Simulation summary

MoRh2Co in I4/mmm by PBEsol+DMFT → largest lasting magnetic moment of any d shell in the paramagnetic regime 0.810 Bohr magnetons, maximum instantaneous local moment of a d shell 1.784 Bohr magnetons, mass enhancement m*/m 1.815
CaB2N3H13 in P21/c, C substituting for N (site 3 of 3), 1 in 12 by DD-PBE0 → theoretical max. energy gap near EF 5.569 eV, theoretical energy gap between occupied and unoccupied states 5.569 eV, total spin magnetic moment of the cell 1 Bohr magnetons, maximum site-projected spin moment 0.207 Bohr magnetons
W7Ag in Cmmm by MACE-MPA-0 (machine-learned potential) → E_f 0.2 eV/atom
Ca8As5S in I-4, No. 82, Sb substitutional on As (site 2 of 2), 1-in-10 replacement by DFT-r2SCAN → DOS within ~0.4 eV of EF 0.441 states/eV per atom
V2PdCu in P4/mmm, Zn substituting for Cu, 1 in 8 by DFT-r2SCAN → DOS within ~0.4 eV of EF 0.961 states/eV per atom
YRh2Bi2 in Pmmn, (010) surface, 9.5 Å film by DFT-PBEsol → surface energy σ 0.9 J/m^2
intermetallic Ca5RhPd4 (110) surface in P4/mmm, No. 123, slab thickness = 7.4 Å by DFT-PBEsol → surface energy σ 0.9 J/m^2
cadmium mercury sulfide (Cd2HgS3) in P3m1, No. 156, (11-20)-oriented surface, slab thickness = 8.3 Å by PBEsol+D3(BJ) → surface energy σ 0.6 J/m^2
MgHf4InN2 in P-6m2, (11-20) surface, 8.0 Å film by DFT-HSE06 → electron work function 3.3 eV
indium gallium tungsten oxide (InGaWO6) in P-421m, No. 113, (100)-oriented surface, slab thickness = 9.4 Å by DFT-HSE06 → theoretical smallest valence-to-conduction band gap at the same k-point 3.218 eV
Cu3AsS4 in P-43m, No. 215 by HISS → DOS within ~0.4 eV of EF 0.024 states/eV per atom
intermetallic Mg5Rh6Sn in C2/m, No. 12, neutral vacancy on the Rh sublattice (next to 6 Mg and 2 Sn), supercell size: 36 atoms by HSEsol → DOS within ~0.4 eV of EF 0.308 states/eV per atom